Computed values

With binary-encounter-Bethe (BEB) theory on G0W0 levels//ωB97X-D3(BJ), we obtain for gaseous AuBr3 (name: gold tribromide) (remark: not checked against measurements) a total ionization cross section at an incident electron energy of 12 eV of 1.01 Å², a total ionization cross section at an incident electron energy of 15 eV of 3.85 Å², a total ionization cross section at an incident electron energy of 20 eV of 8.45 Å², a total ionization cross section at an incident electron energy of 30 eV of 14.0 Å², a total ionization cross section at an incident electron energy of 50 eV of 18.0 Å² and a total ionization cross section at an incident electron energy of 70 eV of 18.4 Å². Calculations on gaseous Ca(O2CH)2 (name: bis(formato)calcium) with binary-encounter-Bethe (BEB) theory on G0W0 levels//ωB97X-D3(BJ) (remark: not checked against measurements) yield a total ionization cross section at an incident electron energy of 12 eV of 0.144 Å², a total ionization cross section at an incident electron energy of 15 eV of 1.27 Å², a total ionization cross section at an incident electron energy of 20 eV of 3.64 Å², a total ionization cross section at an incident electron energy of 30 eV of 7.54 Å², a total ionization cross section at an incident electron energy of 50 eV of 11.3 Å² and a total ionization cross section at an incident electron energy of 70 eV of 12.5 Å². With binary-encounter-Bethe (BEB) theory on G0W0 levels//ωB97X-D3(BJ), we obtain for gaseous Si(SiMe3)Cl3 (name: trichloro(trimethylsilyl)silane) (remark: not checked against measurements) a total ionization cross section at an incident electron energy of 12 eV of 0.482 Å², a total ionization cross section at an incident electron energy of 15 eV of 3.32 Å², a total ionization cross section at an incident electron energy of 20 eV of 9.86 Å², a total ionization cross section at an incident electron energy of 30 eV of 18.6 Å², a total ionization cross section at an incident electron energy of 50 eV of 25.1 Å² and a total ionization cross section at an incident electron energy of 70 eV of 26.0 Å². Calculations on gaseous TiCl4(thf) (name: tetrachloro(tetrahydrofuran)titanium) with binary-encounter-Bethe (BEB) theory on Hartree-Fock orbitals with an ωB97M-V threshold (remark: not checked against measurements) yield a total ionization cross section at an incident electron energy of 12 eV of 0.361 Å², a total ionization cross section at an incident electron energy of 15 eV of 2.50 Å², a total ionization cross section at an incident electron energy of 20 eV of 8.31 Å², a total ionization cross section at an incident electron energy of 30 eV of 16.7 Å², a total ionization cross section at an incident electron energy of 50 eV of 24.0 Å² and a total ionization cross section at an incident electron energy of 70 eV of 25.6 Å². Calculations on gaseous ZrCl2(OH)2 (name: dichlorodihydroxozirconium) with binary-encounter-Bethe (BEB) theory on G0W0 levels//ωB97X-D3(BJ) (remark: not checked against measurements) yield a total ionization cross section at an incident electron energy of 12 eV of 0.123 Å², a total ionization cross section at an incident electron energy of 15 eV of 2.11 Å², a total ionization cross section at an incident electron energy of 20 eV of 5.61 Å², a total ionization cross section at an incident electron energy of 30 eV of 10.3 Å², a total ionization cross section at an incident electron energy of 50 eV of 14.2 Å² and a total ionization cross section at an incident electron energy of 70 eV of 15.1 Å². Calculations on gaseous HfCl3(NCO) (name: trichloro(isocyanato)hafnium) with binary-encounter-Bethe (BEB) theory on G0W0 levels//ωB97X-D3(BJ) (remark: not checked against measurements) yield a total ionization cross section at an incident electron energy of 12 eV of 0.0372 Å², a total ionization cross section at an incident electron energy of 15 eV of 1.93 Å², a total ionization cross section at an incident electron energy of 20 eV of 6.18 Å², a total ionization cross section at an incident electron energy of 30 eV of 12.1 Å², a total ionization cross section at an incident electron energy of 50 eV of 16.9 Å² and a total ionization cross section at an incident electron energy of 70 eV of 18.0 Å². With binary-encounter-Bethe (BEB) theory on G0W0 levels//ωB97X-D3(BJ), we obtain for gaseous NFBr2 (name: dibromofluoroamine) (remark: not checked against measurements) a total ionization cross section at an incident electron energy of 12 eV of 0.310 Å², a total ionization cross section at an incident electron energy of 15 eV of 1.72 Å², a total ionization cross section at an incident electron energy of 20 eV of 4.07 Å², a total ionization cross section at an incident electron energy of 30 eV of 7.39 Å², a total ionization cross section at an incident electron energy of 50 eV of 10.2 Å² and a total ionization cross section at an incident electron energy of 70 eV of 10.8 Å². Calculations on gaseous BCl2(NHMe) (name: dichloro(methylamino)borane) with binary-encounter-Bethe (BEB) theory on G0W0 levels//ωB97X-D3(BJ) (remark: not checked against measurements) yield a total ionization cross section at an incident electron energy of 12 eV of 0.234 Å², a total ionization cross section at an incident electron energy of 15 eV of 1.68 Å², a total ionization cross section at an incident electron energy of 20 eV of 4.84 Å², a total ionization cross section at an incident electron energy of 30 eV of 9.38 Å², a total ionization cross section at an incident electron energy of 50 eV of 13.1 Å² and a total ionization cross section at an incident electron energy of 70 eV of 13.8 Å². Calculations on gaseous GeEt3Cl (name: chlorotriethylgermane) with binary-encounter-Bethe (BEB) theory on G0W0 levels//ωB97X-D3(BJ) (remark: not checked against measurements) yield a total ionization cross section at an incident electron energy of 12 eV of 0.711 Å², a total ionization cross section at an incident electron energy of 15 eV of 3.45 Å², a total ionization cross section at an incident electron energy of 20 eV of 9.50 Å², a total ionization cross section at an incident electron energy of 30 eV of 18.0 Å², a total ionization cross section at an incident electron energy of 50 eV of 24.4 Å² and a total ionization cross section at an incident electron energy of 70 eV of 25.4 Å².